* ordered Mg0.25Hg0.75O [Cmcm, orthorhombic]: rev-vdW-DF2 (remark: doubtful: it includes the strain energy of another functional's geometry) formation energy -0.9 eV per atom
* LaNbO4 [I41/amd, tetragonal]: MS-PBEl formation energy -3.1 eV per atom
* Au3InZr4 [P4/mmm, tetragonal]: HSE06 hybrid DFT formation energy -0.5 eV per atom
* TaTiW2 [P2/m, monoclinic]: DFT (PBEsol) formation energy 0.0 eV per atom
* Lu2Ni3Ru [R-3m, rhombohedral]: DFT (PBEsol) formation energy -0.4 eV per atom
* Li5Mg [P-62m, hexagonal]: HSE06 hybrid DFT formation energy 0.0 eV per atom
* Pt4Pd3Au5 [Cm]: HSE06 hybrid DFT formation energy -0.1 eV per atom
* Ag2GaO4Tl [P-3m1, trigonal]: DFT-LDA (remark: doubtful: it includes the strain energy of another functional's geometry) formation energy -1.0 eV per atom